First-principles data

We ran r2SCAN with HSE06 band edges on P in an interstitial position (P<sub>i</sub>) in bixbyite lanthanum(III) oxide (remark: a lower state may be missing; such peaks were too low in GaN) and found that its PL peak position for radiative hole capture by the -1 charge state is 1.41 eV.

We ran r2SCAN+rVV10 on a single V atom adsorbed on W(100) (remark: this method missed its lab check on barriers; the program warned about an electronic state; the slab's magnetism may be an artefact) and found that its E<sub>d</sub> (hopping, easiest direction) is 1.186 eV, its adatom migration barrier for hopping in the second most favorable direction is 1.640 eV and its exchange-mechanism migration barrier of the adatom at the surface is 2.159 eV.

We ran TASK on r2SCAN geometries on boron-doped Si<sub>3</sub>Ge (P-4m2) containing 1.9×10²⁰ cm⁻³ of substitutional B_Si (0.521% of that sublattice) (ordered alloy, supercell with periodic neutral dopants, site neighbouring 4 Si, lattice constants from r2SCAN for the undoped host, -42m site, no spin-orbit) (remark: not checked against measurements; another form is close in energy, and other methods may prefer it) and found that its ε<sub>v</sub> − ε<sub>F</sub> is 0.136 eV and its conduction band edge energy measured from the Fermi level is 0.873 eV.

We ran HSE06 on r2SCAN+rVV10 geometries on Br-doped 2H-MoS<sub>2</sub> (P63/mmc, 6.25% of S sites substituted, 2.3×10²¹ cm⁻³) (layered bulk crystal, periodic neutral dopants, pristine r2SCAN+rVV10 cell, no SOC) (remark: not checked against measurements; unreliable, as the coarse k-mesh may polarize the carriers falsely) and found that its exchange splitting of the valence band maximum (minority minus majority spin) is 0.104 eV.

We ran r2SCAN+rVV10 on initially bare monoclinic ZrO2(-111), after adsorbing 3.0 HF per nm² (1.33 nm² cell) (remark: a rebuilt layer, which a real surface needn't reach) and found that its valence-band maximum (VBM) of the upper half-slab on the absolute vacuum scale is -6.98 eV and its LUMO energy of the top half of the slab with respect to the vacuum level is -2.53 eV.

We ran DFT (r2SCAN) on a Ga atom (with a share of the trapped electrons; neighbours O at 1.83, 1.86 and 1.91 Å; nearest metal Zn at 2.49 Å; 1.57 Å from the defect) at an O vacancy (charge 0; the missing O was bonded to 2 Ga and 1 Zn; nearest metals Ga at 1.5 Å, Ga at 1.6 Å, Zn at 1.6 Å, Zn at 3.7 Å and Ga at 3.8 Å) in amorphous Ga-Zn oxide (Ga:Zn = 2:1) (remark: a learned potential made the glass) and found that its change in s-orbital occupation in the atomic sphere relative to the same atom in the defect-free structure is 0.06.

We ran transition-state theory on RPBE//r2SCAN+rVV10 on the reaction O-SiH2(OH)* + H2O → O-SiH(OH)2* + H2 (co-reactant's ligand exchange; following O-H* + SiH2(NEt2)2 → O-SiH2(NEt2)* + HNEt2 and then O-SiH2(NEt2)* + H2O → O-SiH2(OH)* + HNEt2; the grafted Si is bonded to one O of the surface) on (101)-oriented alpha-cristobalite SiO<sub>2</sub> with a silanol number of 4.9 OH/nm2 (all single silanols) (1.63 nm² supercell) (remark: r2SCAN+rVV10 missed its lab check on barriers; a higher saddle may lie on the way) and found that its log10 reaction rate (s⁻¹ per free site, from the gas, 1 Torr, 100 °C) is -16.1, its log10 reaction rate (s⁻¹ per free site, from the gas, 1 Torr, 200 °C) is -12.7, its log10 reaction rate (s⁻¹ per free site, from the gas, 1 Torr, 300 °C) is -10.5, its log10 reaction rate (s⁻¹ per free site, from the gas, 1 Torr, 400 °C) is -8.9, its log10 of the rate constant (s⁻¹) for reaction from the adsorbed state at 100 °C is -9.8 and its log10 of the rate constant (s⁻¹) for reaction from the adsorbed state at 200 °C is -5.5.

When a Br-on-O substitution (Br<sub>O</sub>) in m-hafnium dioxide (charge 0, spin 1/2, on the O site with 3 Hf at a mean 2.08 Å, about C1 symmetry, nucleus: Hf with 6 O at 2.08 to 2.24 Å and 1 Br at 2.49 Å, with the most spin) is calculated with r2SCAN on HSE06 geometries (remark: hardly checked against measurements for such a metal; the orbital term is left out, and may be large; the isotropic part lacks core polarization), the ¹⁷⁷Hf isotropic hyperfine parameter a<sub>iso</sub> is -25.5 MHz and the ¹⁷⁷Hf anisotropic hyperfine parameter b (A∥ = a + 2b) is -5.45 MHz.

When one impact of a neutral 5 eV Cl atom on Cl/Si(100)-(2×1) (two Cl per dimer, one on each atom) (normal incidence, impact parameter 1.91 Å to Si (1.2 Å below the top) and 0.14 Å to another Si (2.5 Å below the top), slab at 0 K, depths below the host's highest atom, negative above it) is calculated with r2SCAN molecular dynamics (remark: one trajectory, not a mean), the potential energy change ΔV at 75.3 fs along the trajectory is -0.84 eV, the potential energy change ΔV at 87.1 fs along the trajectory is -0.48 eV, the potential energy change ΔV at 101.7 fs along the trajectory is 2.37 eV, the potential energy change ΔV at 104.7 fs along the trajectory is 2.54 eV, the potential energy change ΔV at 182.7 fs along the trajectory is 2.47 eV and the potential energy change ΔV at 224.7 fs along the trajectory is 2.08 eV.

We ran r2SCAN+rVV10 on a free-standing (111) film of 3 cation layers cut from polar orthorhombic (Pca21) Hf0.5Zr0.5O2 (polar axis c, Hf and Zr in alternate planes, with 4 × (O replaced by 2 F) on each face per 45 Å² cell) (remark: not checked against measurements; it may have no barrier to the lower form; only metastable) and found that its vacuum level (VL) offset of the +P face with respect to the −P face is -0.68 eV and its ionization potential change ΔI compared with the bare slab (bulk valence band top to vacuum level, both faces averaged) is 2.24 eV.

When Ga on Ta's site at the 1/2⟨111⟩ edge dislocation in elemental tantalum (space group No. 229) (b = 1/2⟨111⟩, line direction ⟨112⟩, slip plane (110), defect spacing of 8.0 Å along the line) is calculated with r2SCAN on PBEsol geometries (remark: this method missed its lab check), the defect–dislocation interaction energy, with attraction counted as positive is 0.63 eV.

When the band of the torsion of CH3 bonded to N (mixed with the motion of the slab's own bonds; 5 modes per cell) at the reacting site after the step Hf(NMe2)4 → Hf(NMe2)3* + NMe2* on bare AlN(10-10) surface (cell area 0.9 nm²) is calculated with r2SCAN+rVV10 (remark: the product may have lower forms; less sure, as it couples to atoms that were held), the ω<sub>harm</sub> (lowest mode of the band) is 317 cm-1 and the highest harmonic normal-mode frequency within the band is 381 cm-1.

When a Mo–vacancy defect pair (Mo<sub>In</sub>–V<sub>In</sub>) in cubic indium sesquioxide (In sites with 6 O ligands, mean bond length 2.18 Å, and 6 O ligands, mean bond length 2.19 Å, net spin moment 1 μB when the charge is +1 and 0 μB when it is 0) is calculated with HISS (remark: one charge is never the lowest (negative U)), the mass-weighted displacement ΔQ between charge states +1 and 0 is 3.10 amu^½ Å and the max. atomic displacement, +1/0 is 0.18 Å.

We ran rev-vdW-DF2 on AlCpCl adsorbed on Al/Cu-terminated η2-CuAl(001) (axes b < c < a) and found that its shortest interfacial Al–Cu bond, adsorbate Al to surface Cu is 2.31 Å, its shortest interfacial Cl–Al bond, adsorbate Cl to surface Al is 2.31 Å, its d<sub>max</sub>(Al-C) within the adsorbate is 2.44 Å, its largest C-C bond length inside the adsorbate is 1.43 Å and its length of the Al–Cl bond in the adsorbed state is 2.61 Å.

We ran DFT (r2SCAN) on a Zr–vacancy defect pair (Zr<sub>B</sub>–V<sub>B</sub>) in cubic boron monoarsenide (ground-state configuration along the migration path) (remark: a rival form or path lies close; not checked against measurements) and found that its relaxation volume for q = -2, E<sub>F</sub> at the VBM is 17.6 Å³ and its defect relaxation volume in charge state -2 at E<sub>F</sub> = E<sub>CBM</sub> is 19.9 Å³.

When AlH<sub>2</sub>(Me-amd) on Al/Ru-terminated RuAl(110) (Me-amd: N,N'-dimethylacetamidinate) is calculated with rev-vdW-DF2, the shortest interfacial Al–Ru bond, adsorbate Al to surface Ru is 2.49 Å, the shortest bond from adsorbate Al to surface Al is 2.94 Å, the shortest interfacial H–Ru bond, adsorbate H to surface Ru is 1.67 Å, the length of the Al–N bond in the adsorbed state is 1.93 Å, the d<sub>max</sub>(C-N) within the adsorbate is 1.44 Å and the length of the Al–C bond in the adsorbed state is 2.36 Å.

We ran ωB97M-V//ωB97X-D3(BJ) on the gas-phase protolysis WH(NH2)Cp2 + NH3 → W(NH2)2Cp2 + H2 and found that its Eckart tunneling correction factor for the highest transition state at 100 °C is 3.3, its Eckart tunneling correction factor for the highest transition state at 200 °C is 2, its Eckart tunneling correction factor for the highest transition state at 300 °C is 1.6 and its Eckart tunneling correction factor for the highest transition state at 400 °C is 1.4.

We ran rev-vdW-DF2//r2SCAN+rVV10 on the reaction Ga(CH3)3(g) → Ga(CH3)2* + CH3* (dissociative adsorption; Ga(CH3)2 goes to the As atom and CH3 to the In atom) at a threefold atom at the trench's edge and the dimer atom that it bears (bare In and bare As) on clean InAs(001) β2(2×4) (2.96 nm² surface cell) (remark: r2SCAN+rVV10 missed its lab check on barriers) and found that its forward reaction barrier from the adsorbed state is 0.03 eV, its apparent activation energy (TS relative to the separated reactants) is -0.53 eV, its reverse reaction barrier is 0.39 eV and its overall reaction barrier, maximum energy rise from any state to a subsequent state is 0.03 eV.

We ran RPBE//rev-vdW-DF2 on the reaction Ti(CH3CH(CH3)O)4* → Ti(CH3CH(CH3)O)3(CH3C(CH3)O)* + H* on Si-terminated C54-TiSi2(111) precovered with 3.3 N(CH3)2 per nm² (1.82 nm² cell) and found that its transition-state energy referenced to the vapor-phase reactant is 2.20 eV.

When the reaction Si-Si + NH3 → Si-NH2 + H-Si of one molecule with one Si-Si bond in glassy SiO_x at x = 1.75 (Si<sub>40</sub>O<sub>70</sub> structural model) (representative site, bond length 2.35 Å, first shell of attacked Si: 3 O + 1 Si, first shell of leaving Si: 3 O + 1 Si at 102°, 103°, 132° to the bond) is calculated with PBE0-D3(BJ) on r2SCAN+rVV10 geometries (remark: the same calculation in r2SCAN+rVV10 missed its lab check on reaction energies; the glass is a bond-switching model; other bonds change too), the reaction energy relative to the gas-phase molecule and the pristine glass (negative = exothermic) is 0.06 eV.

We ran RPBE on r2SCAN geometries on Be_i in amorphous TiSi (largest interstitial voids as initial sites, relaxed, arithmetic mean over sites) (remark: the same calculation in r2SCAN missed its lab check; a learned potential made the glass; some hops end in hardly any well; single hops understate the barrier to diffusion) and found that its lowest barrier for a single hop is 0.92 eV and its solution energy at the transition state of the lowest-barrier hop (bulk Be reference) is 0.92 eV.

We ran transition-state theory on HSE06-D3(BJ)//r2SCAN+rVV10 on the reaction N-H* + YCp3 → N-Y(C5H5)2* + CpH (first ligand exchange) on β-Si<sub>3</sub>N<sub>4</sub>(0001) surface with 6.0 NH<sub>2</sub>/nm² and 6.0 NH/nm² (1.50 nm² supercell) (remark: r2SCAN+rVV10 missed its lab check on barriers) and found that its log10 of the rate constant (s⁻¹) for reaction from the adsorbed state at 100 °C is -10.1, its log10 of the rate constant (s⁻¹) for reaction from the adsorbed state at 200 °C is -5.4, its log10 of the rate constant (s⁻¹) for reaction from the adsorbed state at 300 °C is -2.3 and its log10 of the rate constant (s⁻¹) for reaction from the adsorbed state at 400 °C is -0.1.

When a substitutional Hf impurity (Hf<sub>Zr</sub>) in zirconium (space group No. 194) is calculated with DFT (r2SCAN) (remark: not checked against measurements), the dissolution energy of Hf, referenced to bulk Hf is 0.01 eV.

We ran HISS on an interstitial H atom near the interface of a Si<sub>2</sub>N<sub>2</sub>O layer on Si(001) (0.4 Å from interface 2 in a-Si<sub>2</sub>N<sub>2</sub>O, bonded to 1 N for q = +1 and to 1 N for q = -1) (remark: one site in one model; a metastable level in HSE06; the H stays a proton, with its electrons on the stack's own atoms; the same calculation in HSE06 missed its lab check) and found that its 0/-1 trap level above the silicon valence band edge is 1.26 eV.

We ran G0W0@ωB97X-D3(BJ)//ωB97X-D3(BJ) on gaseous FeBr(CO) (name: bromo(carbonyl)iron) (remark: not checked against measurements) and found that its binding energy of occupied level 1, counted from the highest, with levels of like energy grouped is 8.5 eV, its binding energy of occupied level 2, counted from the highest, with levels of like energy grouped is 9.6 eV, its binding energy of occupied level 3, counted from the highest, with levels of like energy grouped is 10.2 eV, its binding energy of occupied level 4, counted from the highest, with levels of like energy grouped is 10.4 eV, its binding energy of occupied level 5, counted from the highest, with levels of like energy grouped is 11.0 eV and its binding energy of occupied level 6, counted from the highest, with levels of like energy grouped is 11.4 eV.

When the third transition state in the aqueous cleavage of the Si-N bond of Si(NHSiH3)(OH)2-NHSiH3 (a cluster model of silicon nitride) by F⁻ with NH4⁺ (3 further explicit waters, etchant at 1 mol/L, its parts already together, associative path; at this point: Si-N breaks) is calculated with B3LYP-D4/C-PCM, the interatomic distance r(Si-N) for the bond to the departing group is 2.463 Å and the magnitude of the imaginary wavenumber is 155 cm-1.

When an O atom (bonded to 1 Al at 1.74 Å and 2 Hf at 2.09 to 2.35 Å; 3.0 Å from the defect's centre; 0.2 Å into the amorphous HfO2 from the interface) at an O vacancy with added H (charge +1; 0.5 Å into the amorphous HfO2 from the interface) in a stack of all-amorphous HfO<sub>2</sub>-on-Al<sub>2</sub>O<sub>3</sub> stack is calculated with PBEsol ΔSCF on HSE06 geometries (remark: atoms' shifts narrowly missed their lab check; one small model of the interface; includes a wider rearrangement of the stack; atoms move off their sites), the O 1s BE shift vs. the same atom without the defect is -0.39 eV, the O 1s core-level shift in the initial-state approximation, with respect to the same atom in the absence of the defect is -0.27 eV and the ΔE<sub>B</sub>^final(O 1s), screening term only, vs. the same atom without the defect is -0.12 eV.

When a Ge dangling bond back-bonded to three O atoms near the GeO<sub>2</sub>/Ge(001) interface (3.7 Å into the amorphous GeO2 from interface 2, total charge 0, reaction: Ge• + H2O → Ge-OH + H) is calculated with r2SCAN+rVV10 + transition-state theory with a kT/h prefactor (remark: one path at one site in one model; the released atom ends up bonded, not free; not checked against measurements), the log10(k<sub>reverse</sub> [s⁻¹]) at 125 °C, incl. ZPE is -5.7 and the log10(k<sub>reverse</sub> [s⁻¹]) at 400 °C, incl. ZPE is 2.1.

When Ti:ZrO<sub>2</sub> in the antipolar Pbca phase, 12.5 cation% Ti (+2% biaxial strain relative to the polar phase's (001) plane, lowest-energy orientation for this phase, one Zr<sub>28</sub>Ti<sub>4</sub>O<sub>64</sub> SQS cell) is calculated with r2SCAN+rVV10, the volume per cation is 33.66 Å³ and the average in-plane normal stress, (σ<sub>1</sub> + σ<sub>2</sub>)/2, tension positive is 7.9 GPa.

We ran TASK on an O dangling bond (backed by one Si) near the interface of amorphous SiO2 on monolayer MoS2 (1.1 Å into the amorphous SiO2 from interface 1) (remark: one site in one model; one charge is only metastable; the same calculation in HSE06 missed its lab check) and found that its thermodynamic charge transition level ε(0/-1) relative to the valence band maximum of monolayer MoS<sub>2</sub> is -0.53 eV.

We ran TASK on r2SCAN geometries on ZnTe (F-43m) with As replacing 1.56% of the Te atoms (2.8×10²⁰ cm⁻³) (periodic dopant array, charge state q = 0, cell fixed to the undoped r2SCAN+rVV10 lattice, no SOC) (remark: not checked against measurements) and found that its scattering potential of the dopant for valence band holes (product of cell volume and r.m.s. matrix element, wave vector change 0.45 Å⁻¹, 0.14 eV from the band edge) is 31 eV Å³.

We ran hybrid DFT (HSE06) on a Mg–Zr defect pair (Mg<sub>Al</sub>–Zr<sub>Al</sub>) in sapphire (aluminium oxide) (charge-state-specific ground-state geometry) (remark: the supercell may bias an open shell's anisotropy; not checked against measurements) and found that its change in formation energy per unit tensile biaxial strain in the (001) plane for charge state +1 with the Fermi level at the valence band maximum is -360 meV/%, its dE_f/dε for uniaxial stress ∥ [100] (ε > 0 in tension, q = +1, E<sub>F</sub> = E<sub>VBM</sub>, min. over orientations) is -140 meV/% and its max. dE_f/dε over orientations (uniaxial stress ∥ [100], tensile ε > 0, q = +1, E<sub>F</sub> = E<sub>VBM</sub>) is -119 meV/%.